Q: What does MN15 give for MgPb4S4Se (Cm)?
A: The calculated widest DOS gap near the Fermi level EF is 2.109 eV and the calculated energy gap between occupied and unoccupied states is 2.109 eV.

Task: estimate the r2SCAN+rVV10 result for orthorhombic Co3Si(100) surface (Pmmn) (7.9 Å thin film).
Answer: surface formation energy 2.07 J/m^2